First-principles data

Compound & System & Functional & Remark & Result \\
\hline
gas-phase addition reaction of CrO2Cl2 with NH3 giving CrO(NH2)(OH)Cl2 & - & ωB97X-D3(BJ) & a species has a lower, rearranged form & entropy of reaction at 298 K and 1 bar -141.6 J/(mol K); ΔZPE of reaction 6.5 kJ/mol \\
2-atom Cu cluster on bare β-Si3N4(0001) & lowest-energy geometry found, no chemical reaction with the support & rev-vdW-DF2 & the same calculation in r2SCAN+rVV10 missed its lab check; the surface is metastable, as it has a lower form & −E_form per atom of the adsorbed cluster, relative to isolated adatoms (positive = stable) 0.18 eV; single-atom removal energy, referenced to an isolated adatom on the surface 0.37 eV; energy per atom above the bulk-metal reference 0.30 eV; average binding energy per atom of the supported cluster, free-atom reference (positive = bound) 3.30 eV \\